Computed values

Formula & Symmetry & System & Functional & Remark & Result \\
\hline
In$_{3}$Pt$_{2}$ & P$\bar{3}$m1 & uniaxial ε_[11$\bar{2}$0] = -3%, ε$_{⊥}$ = 0 & SevenNet-0 (machine-learned potential) & - & energy relative to the unstrained cell 8.386 meV/atom; uniaxial stress, positive in tension -4.371 GPa \\
ordered In$_{0.2}$Al$_{0.8}$As$_{0.2}$Sb$_{0.8}$ & Imm2 & in the unit cell of GaAl$_{4}$AsSb$_{4}$ & r²SCAN & - & mean distance to the nearest neighbour 2.576 Å; mean distance from the In site to its 4 nearest neighbours 2.711 Å \\
PtSn2Nb2S10 & P-3m1 & at 2 GPa & SG4 & - & density of states within about 0.4 eV of the Fermi level 0.266 states/eV per atom \\
Hf2SnSe6 & C2/m & - & HSE06 & - & calculated band gap 1.00 eV \\
FeGe$_{2}$ (iron digermanide) & I4/mcm & +1% [100] uniaxial strain & MACE-MPA-0 (machine-learned potential) & - & energy relative to the unstrained cell 0.735 meV/atom; uniaxial stress, positive in tension 1.605 GPa \\
YGe$_{2}$ & P6/mmm & - & optPBE-vdW & - & energy of formation -0.49 eV/atom \\
AlNiCo$_{2}$ & Fm$\bar{3}$m & -1.6% [111] uniaxial strain & BEEF-vdW & - & net moment 0.65 μB/atom \\
RuTiZrPb$_{3}$O$_{9}$ & Amm2 & (100)-plane biaxial strain: +2.4%, cell clamped out of plane & PBEsol & - & density of states within about 0.4 eV of the Fermi level 0.222 states/eV per atom; spin polarisation near the Fermi level -35.61 %; largest spin moment on one atom 1.060 μB; energy relative to the unstrained cell 13.18 meV/atom; mean in-plane stress, positive in tension 6.143 GPa \\
A15 PdV$_{3}$ & - & +2.25% [001]/[110] shear strain & HSE06 & - & density of states within about 0.2 eV of the Fermi level 1.125 states/eV per atom; energy relative to the unstrained cell 1.651 meV/atom; shear stress 1.745 GPa \\
Ge4SeS3 & P1 & - & LDA & doubtful: it includes the strain energy of another functional's geometry & energy of formation -0.25 eV/atom \\
ZnMg$_{2}$O$_{3}$ & P$\bar{3}$m1 & - & rMS-RPBEl & - & energy of formation -2.10 eV/atom \\
O3-sodium cobalt oxide & R$\bar{3}$m & -1% [1$\bar{1}$00] uniaxial strain & WC & - & volume 9.3 Å³/atom \\
PtMo$_{3}$S$_{7}$Te & Pm & +2.4% [100] uniaxial strain & r2SCAN+D3(BJ) & - & volume 20.1 Å³/atom \\
PdRu$_{3}$Zr$_{2}$Si$_{2}$Ge & Amm2 & - & PBEsol & - & energy of formation -0.72 eV/atom \\
In$_{4}$NP$_{2}$As & P3m1 & - & MACE-MPA-0 (machine-learned potential) & without LO-TO splitting & top optical phonon 509 cm-1 \\
CdCrRh2 & P4/mmm & - & PBEsol+DMFT & - & calculated band gap 0.00 eV \\